DFT results

bare NiSi (010) substrate (Pnma axes, b < a, c), surface Ni atom (bonded to 4 Si, and to Cl of the adsorbate; 0.2 Å above the adsorbate-free surface's top heavy atom) beside intact adsorbed TaCl5, adsorbate coverage of 0.89 per nm² / r2SCAN ΔSCF on r2SCAN+rVV10 geometries (remark: its lab check passed, but had no case like this; the thin slab distorts; the surface is metastable, as it has a lower form; at best metastable, as a reacted form is lower) / core-level Ni 2p3/2 binding-energy shift (relative to the substrate's own line) -0.82 eV / initial-state part of the Ni 2p3/2 shift (relative to the substrate's own line) -0.74 eV / final-state (screening) part of the Ni 2p3/2 shift (relative to the substrate's own line) -0.08 eV